Simulation summary

Within r2SCANh, layered lithium cobaltate [R-3m] is found to have a calculated min. direct gap of 3.49 eV, a density of 5.16 g/cm3 and a decomposition energy ΔEd (compound minus competing phases) of -66 meV atom⁻¹. Experiment gives it a density of 5.05 g/cm³ (layered rhombohedral).

Cu2SrO4 [Cmmm] was studied in HSE06, where its calculated min. direct gap equals 2.93 eV, its density equals 4.70 g/cm3 and its decomposition energy ΔEd (compound minus competing phases) equals 5 meV atom⁻¹.

Within HSE06, dilithium telluride [P4/nmm] is found to have a calculated min. direct gap of 3.09 eV, a calculated band gap in the presence of spin-orbit coupling of 2.46 eV, a density of 3.69 g/cm3 and a decomposition energy ΔEd (compound minus competing phases) of 59 meV atom⁻¹. Experiment gives Li2Te (fluorite, Fm-3m) a density of 3.39 g/cm³ (X-ray).

Within HSE06, (CO2)(BF3)2 [P-1] is found to have a calculated min. direct gap of 9.48 eV.

Within HSE06, lanthanum pyrosilicate [C2/m] is found to have a calculated min. direct gap of 6.30 eV.

Within PBE0, PtK2H4 [P4/mmm] is found to have a calculated min. direct gap of 2.97 eV and a density of 3.61 g/cm3.

Within HSE06, NaKSb2Se4 [P1] is found to have a calculated min. direct gap of 1.77 eV and a calculated band gap in the presence of spin-orbit coupling of 1.63 eV.

Within HSE06, AgLaO2 [P2/c] is found to have a calculated min. direct gap of 3.01 eV, a density of 6.32 g/cm3 and a decomposition energy ΔEd (compound minus competing phases) of 34 meV atom⁻¹.

Within HSE06, Co2Al4O9 [P-3c1] is found to have a calculated min. direct gap of 4.62 eV.

Within HSE06, germanium(IV) nitride [I-43d] is found to have a calculated min. direct gap of 3.46 eV.

Sm8Si4O14Te5Se [I4_1/amd] was studied in r2SCANh (remark: 4f levels left out), where its calculated min. direct gap equals 2.78 eV.

Within HSE06, Mg4P6N12Te [I-43m] is found to have a calculated min. direct gap of 6.09 eV.

Be2MgN2 [P-3m1] was studied in HSE06, where its calculated min. direct gap equals 6.63 eV, its density equals 3.11 g/cm3 and its decomposition energy ΔEd (compound minus competing phases) equals -96 meV atom⁻¹.

PdBeSe2 [P-4m2] was studied in HSE06, where its calculated min. direct gap equals 1.58 eV and its calculated band gap in the presence of spin-orbit coupling equals 1.01 eV.

SnCa3Te4 [Pm-3m] was studied in r²SCAN, where its calculated min. direct gap equals 0.59 eV.

Within HSE06, BeRbP [Pnma] is found to have a calculated min. direct gap of 2.84 eV.

Within HSE06, 2H-molybdenum(IV) selenide is found to have a calculated min. direct gap of 1.87 eV. When it is measured, the smallest direct gap is 1.57 eV (300 K, A exciton transition energy, exciton binding not added).

Within r2SCAN+rVV10, NaLiN6 [Pnma] is found to have a calculated min. direct gap of 4.19 eV.

Within HSE06, Ca4LiNaSb2O2 [P4/mmm] is found to have a calculated min. direct gap of 1.18 eV.

VS3 [P2_1/m] was studied in HSE06, where its calculated min. direct gap equals 1.84 eV.

Within HSE06, AlSi2P [R3m] is found to have a calculated min. direct gap of 2.18 eV and a density of 2.32 g/cm3.

Within r2SCAN+U, CrLu2SbO7 [P4_122] is found to have a calculated min. direct gap of 2.84 eV.

Within HSE06, InAu2Na3O4 [I222] is found to have a calculated min. direct gap of 2.27 eV.

Within HSE06, V2Al3LiS8 [Imm2] is found to have a calculated min. direct gap of 1.60 eV.

Within HSE06, LaZn2NbN4 [I-42m] is found to have a calculated min. direct gap of 3.49 eV and a calculated band gap in the presence of spin-orbit coupling of 2.49 eV.

Ti3Sc2O9 [C2/c] was studied in HSE06, where its calculated min. direct gap equals 4.45 eV.

Ba3Al2HfO8 [P-3m1] was studied in HSE06, where its calculated min. direct gap equals 5.60 eV.

Bi2Pb2Te2Se2S [P-3m1] was studied in HSE06+D3, where its calculated min. direct gap equals 0.49 eV, its density equals 8.18 g/cm3 and its decomposition energy ΔEd (compound minus competing phases) equals 2 meV atom⁻¹.

Within HSE06, GeAsH [P3m1] is found to have a calculated min. direct gap of 2.49 eV and a calculated band gap in the presence of spin-orbit coupling of 2.10 eV.

Within HSE06, DyTlSe2 [R-3m] (remark: 4f levels left out) is found to have a calculated min. direct gap of 2.52 eV and a calculated band gap in the presence of spin-orbit coupling of 1.62 eV.

CuCsS2 [Cmcm] was studied in HSE06, where its calculated min. direct gap equals 2.13 eV.

Co2Si3Se3 [R-3] was studied in HSE06, where its calculated min. direct gap equals 1.60 eV.